PBEsol ΔSCF on HSE06 geometries gives a Si atom (bonded to 4 O at 1.60 to 1.64 Å; 3.1 Å from the defect's centre; 4.9 Å into the amorphous SiO2 from the interface) at an O vacancy (charge +2; 3.1 Å into the amorphous SiO2 from the interface) in a stack of amorphous Al2O3 on amorphous SiO2 (remark: atoms' shifts narrowly missed their lab check; one small model of the interface; atoms move off their sites; the frozen core made Si's shifts 12% too large in test molecules; not converged with the cell's size) a Si 2p BE shift vs. the same atom without the defect of 1.07 eV and an initial-state part of the defect-induced Si 2p BE shift (same atom, with vs. without the defect) of 1.10 eV.
HSE06 ΔSCF gives a Si atom (bonded to 2 O at 1.61 to 1.62 Å, 1 S at 2.11 Å and 1 Si at 2.33 Å; bonded to the added S; 1.3 Å into the amorphous SiO2 from the interface) at a Si dangling bond (backed by two O and one Si) with added SH (charge 0; 2.1 Å into the amorphous SiO2 from the interface) in a stack of SiO2 on Si(110) (remark: atoms' shifts narrowly missed their lab check; one small model of the interface; the frozen core made Si's shifts 12% too large in test molecules) a Si 2p BE shift vs. the same atom without the defect of 0.34 eV.
PBEsol ΔSCF on HSE06 geometries gives a Si atom (bonded to 3 Si at 2.34 to 2.48 Å; 2.0 Å from the defect's centre; 7.7 Å into the Si0.5Ge0.5 from the other interface) at a Ge vacancy (charge 0; 7.8 Å into the Si0.5Ge0.5 from the interface) in a stack of coherent Si₀.₅Ge₀.₅/Si(001) heterostructure with Si₀.₅Ge₀.₅ strained to the substrate (remark: atoms' shifts narrowly missed their lab check; one small model of the interface; the frozen core made Si's shifts 12% too large in test molecules) a Si 2p BE shift (reference: mean line position inside defect-free Si₀.₅Ge₀.₅) of -0.14 eV, an initial-state contribution to the Si 2p core-level shift relative to the mean line position inside defect-free Si₀.₅Ge₀.₅ of 0.22 eV and a ΔEB(Si 2p), final-state component, referred to the average line inside the Si₀.₅Ge₀.₅ in the defect-free structure of -0.36 eV.
PBEsol ΔSCF on HSE06 geometries gives a Si atom (bonded to 1 F at 1.60 Å, 1 O at 1.62 Å and 2 Si at 2.33 to 2.34 Å; bonded to the added F; 0.5 Å into the Si from the Si/SiO2 interface at the channel's lower face) at a Si dangling bond (backed by two Si and one O) with added F (charge 0; 0.1 Å into the amorphous SiO2 from the Si/SiO2 interface at the channel's lower face) in a stack of HfO₂/SiO₂ bilayer on (001) silicon (remark: atoms' shifts narrowly missed their lab check; one small model of the interface; the frozen core made Si's shifts 12% too large in test molecules) a Si 2p CLS vs. the average BE inside defect-free Si of 1.72 eV, a Si 2p initial-state shift with respect to the average binding energy in the interior of the silicon without the defect of 0.96 eV and a Si 2p XPS shift, screening part (ref. average peak position inside defect-free silicon) of 0.76 eV.
r2SCAN ΔSCF on HSE06 geometries predicts that a Si atom (bonded to 1 H at 1.47 Å, 2 O at 1.63 to 1.64 Å and 1 N at 1.72 Å; bonded to the added H; 1.8 Å into the amorphous SiO2 from the interface at the Si face (0001) of 4H-SiC) at an O vacancy with added H (charge -1; 1.6 Å into the amorphous SiO2 from the interface at the Si face (0001) of 4H-SiC) in a stack of 4H-SiC with a nitrided SiO₂ dielectric on its polar faces (remark: atoms' shifts narrowly missed their lab check; one small model of the interface; a lower structure may be missing; the frozen core made Si's shifts 12% too large in test molecules; includes this model's interface dipole) has a Si 2p core-level shift relative to the mean binding energy inside defect-free 4H-SiC of 0.81 eV.
HSE06 ΔSCF on r2SCAN geometries gives vanadium (V, which isn't a vacancy) on Si's site in Si2N2O (space group Cmc21) (charge +1, atom: Si with 1 O at 1.61 Å and 3 N at 1.71 to 1.76 Å, 3.0 Å from the defect) (remark: such values missed their lab check; the frozen core may make Si's shifts 10 to 20% too large) an EB(Si 2p) − EB(Si 2p, perfect crystal) of 0.82 eV.
PBEsol ΔSCF on r2SCAN geometries gives the H-Si pair (Hᵢ–Si_Hf) in hafnon (hafnium orthosilicate) (charge -1, atom: Si with 1 H at 1.40 Å and 3 O at 1.67 to 1.72 Å, part of the defect) (remark: such values missed their lab check; the frozen core may make Si's shifts 10 to 20% too large) an EB(Si 2p) − EB(Si 2p, perfect crystal) of -0.02 eV.
PBEsol ΔSCF on HSE06 geometries predicts that a Si atom (bonded to 1 H at 1.48 Å, 2 Si at 2.35 Å and 1 Ge at 2.39 Å; bonded to the added H; 1.6 Å into the Si0.75Ge0.25 from the Si0.75Ge0.25/SiO2 interface at the channel's upper face) at a Si vacancy with added 2 H (charge -1; spin moment 1 μB; 2.5 Å into the Si0.75Ge0.25 from the Si0.75Ge0.25/SiO2 interface at the channel's upper face) in a stack of HfO₂/SiO₂ on strained Si₀.₇₅Ge₀.₂₅(001) with the in-plane lattice constant of Si (remark: atoms' shifts narrowly missed their lab check; one small model of the interface; the alloy is an ordered stand-in; the mean of any spin-split line; the frozen core made Si's shifts 12% too large in test molecules) has a Si 2p BE shift (reference: mean line position inside defect-free Si₀.₇₅Ge₀.₂₅) of -0.41 eV.
r2SCAN ΔSCF on HSE06 geometries predicts that a Si atom (bonded to 4 O at 1.59 to 1.77 Å; 2.9 Å from the defect's centre; 1.5 Å into the amorphous SiO2 from the Si/SiO2 interface at the channel's lower face) at an O vacancy (charge +2; 2.3 Å into the amorphous SiO2 from the SiO2/Hf0.5Zr0.5O2 interface nearest the channel's lower face) in a stack of Hf₀.₅Zr₀.₅O₂/SiO₂ bilayer on (001) silicon (remark: atoms' shifts narrowly missed their lab check; one small model of the interface; includes a wider rearrangement of the stack; atoms move off their sites; the frozen core made Si's shifts 12% too large in test molecules; includes this model's interface dipole) has a Si 2p CLS vs. the average BE inside defect-free Si of 4.55 eV.
HSE06 ΔSCF predicts that a Si atom (bonded to 4 Si at 2.41 to 2.54 Å; 0.8 Å from the defect's centre; 4.0 Å into the Si from the interface) at a Si vacancy (charge -1; spin moment 1 μB; 4.6 Å into the Si from the interface) in a stack of HfO2 on Si(001) (remark: atoms' shifts narrowly missed their lab check; one small model of the interface; the mean of any spin-split line; atoms move off their sites; the frozen core made Si's shifts 12% too large in test molecules) has a Si 2p BE shift vs. the same atom without the defect of 0.46 eV.
r2SCAN ΔSCF on HSE06 geometries gives a Si atom (bonded to 3 O at 1.63 to 1.65 Å and 1 Si at 2.37 Å; 1.4 Å from the defect's centre; 5.6 Å into the amorphous SiO2 from the interface) at an O vacancy (charge 0; 5.7 Å into the amorphous SiO2 from the interface) in a stack of a-SiO₂ on a-InGaZnO₄ (model 2) (remark: atoms' shifts narrowly missed their lab check; one small model of the interface; the frozen core made Si's shifts 12% too large in test molecules) a Si 2p CLS vs. mean BE inside defect-free a-SiO₂ of -0.43 eV.
PBEsol ΔSCF on HSE06 geometries predicts that a Si atom (bonded to 3 O at 1.62 to 1.64 Å and 1 Si at 2.37 Å; 1.4 Å from the defect's centre; 3.5 Å into the amorphous SiO2 from the interface at the Ga face (0001) of GaN) at an O vacancy (charge 0; 2.5 Å into the amorphous SiO2 from the interface at the Ga face (0001) of GaN) in a stack of SiO₂/GaN stack with interfaces on the polar GaN faces (remark: atoms' shifts narrowly missed their lab check; one small model of the interface; the frozen core made Si's shifts 12% too large in test molecules) has a Si 2p BE shift vs. the same atom without the defect of -0.72 eV, an initial-state part of the defect-induced Si 2p BE shift (same atom, with vs. without the defect) of -0.31 eV and a final-state component of the Si 2p CLS vs. the same atom in the defect-free cell of -0.41 eV.